Calculated properties

pristine Mo(110), reaction Ti(NMe2)4 → Ti(NMe2)3* + NMe2* (Ti(NMe2)4 = tetrakis(dimethylamido)titanium), 1.12 nm² periodic slab model by r²SCAN+rVV10 (remark: not checked against measurements) → reaction energy before product desorption, relative to the separated reactants -3.14 eV
NH₂/NH-terminated amorphous Si₃N₄ (4.3 NH₂/nm², 4.3 NH/nm²), reaction [C5H7O2]* + Hf(NO3)4 → NO3* + [C5H7O2]Hf(NO3)3 at a full inhibitor layer of acetylacetone (enol) (bound by Hacac + NH2* → C5H7O2* + NH3; 3.4 per nm²), less one molecule per cell,, 1.16 nm² periodic slab model by ωB97M-V//r²SCAN+rVV10 (remark: not checked against measurements; its edge-sharing tetrahedra may be unusually reactive; one patch of a glass that a learned potential made; the separated products may be too high; the slab has a lower form) → reaction energy to the fully separated products, referenced to the separated reactants -0.31 eV